transition-state theory on ωB97M-V//r2SCAN+rVV10 run on amorphous Al2O3 with 7.2 OH per nm², SnCl4 adsorbed, 1.11 nm² cell, gas at 10 Pa (remark: not checked against measurements; one patch of a glass that a learned potential made; the slab has a lower form) finished: log10 of the equilibrium fractional coverage by the intact molecule, ignoring reactions (250 °C) = 0.0
transition-state theory on optB88-vdW//r2SCAN+rVV10 run on pristine W(110), tetrakis(dimethylamido)hafnium adsorbed on a full inhibitor layer of trimethylamine (bound by NMe3 → C3H8N* + ½ H2; 3.4 per nm²), less one molecule per cell,, 1.48 nm² surface unit cell, gas-phase pressure of 10 Pa (remark: not checked against measurements; with estimated vibrations) finished: log10 of the equilibrium fractional coverage by the intact molecule, ignoring reactions (250 °C) = -6.4
transition-state theory on rev-vdW-DF2//r2SCAN+rVV10 run on methyl-functionalized amorphous SiO2 (model of SiOCH) with 2.8 Si-CH3/nm² and 1.4 OH/nm², tris(dimethylamino)silane adsorbed, 1.45 nm² surface unit cell, gas-phase pressure of 10 Pa (remark: not checked against measurements; one patch of a glass that a learned potential made; the slab may have a lower form) finished: log10 of the equilibrium fractional coverage by the intact molecule, ignoring reactions (250 °C) = -7.4
transition-state theory on optB88-vdW//r2SCAN+rVV10 run on pristine Ru(0001), (2,4-dimethylpentadienyl)(ethylcyclopentadienyl)ruthenium adsorbed on a full inhibitor layer of bis(dimethylamino)dimethylsilane (bound by SiMe2(NMe2)2 → SiC6H17N2* + ½ H2; 1.9 per nm²), less one molecule per cell,, 1.57 nm² surface unit cell, gas-phase pressure of 10 Pa (remark: not checked against measurements; with estimated vibrations) finished: log10 of the equilibrium fractional coverage by the intact molecule, ignoring reactions (250 °C) = -2.5
transition-state theory on optB88-vdW//r2SCAN+rVV10 run on O-terminated TiN(111) with 1 ML O on the sites of the next N layer and H on 1/3 of the O atoms, MoO2Cl2 adsorbed, 0.93 nm² surface unit cell, gas-phase pressure of 10 Pa (remark: not checked against measurements; crowded by its periodic images; the adsorbed molecule is an ion) finished: log10 of the equilibrium fractional coverage by the intact molecule, ignoring reactions (250 °C) = -2.4
transition-state theory on HSE06-D3(BJ)//r2SCAN+rVV10 run on amorphous HfO2 with 6.7 OH per nm², PH3 adsorbed, 1.19 nm² cell, gas at 10 Pa (remark: not checked against measurements; one patch of a glass that a learned potential made) finished: log10 of the equilibrium fractional coverage by the intact molecule, ignoring reactions (250 °C) = -4.7
transition-state theory on optB88-vdW//r2SCAN+rVV10 run on amorphous Si3N4 with 4.3 NH2 and 4.3 NH per nm², carrying the product of N-H* + WCl5 → N-WCl4* + HCl, H2 adsorbed, 1.16 nm² cell, gas at 10 Pa (remark: not checked against measurements; one patch of a glass that a learned potential made; the slab has a lower form) finished: log10 of the equilibrium fractional coverage by the intact molecule, ignoring reactions (250 °C) = -8.2